Compound & Functional & Remark & Shortest adsorbate-to-substrate Si–Ta bond distance [Å] & Shortest Si(adsorbate)–Si(surface) bond length [Å] & Shortest adsorbate-to-substrate H–Ta bond distance [Å] & Longest Br-Si bond length in the adsorbate [Å] & Longest Si-H bond length in the adsorbate [Å] \\
\hline
SiH2Br2 adsorbed on Si-terminated TaSi2(10-12) & rev-vdW-DF2 & some starts fell apart, so it may be short-lived & 2.65 & 2.67 & 1.90 & 2.31 & 1.73 \\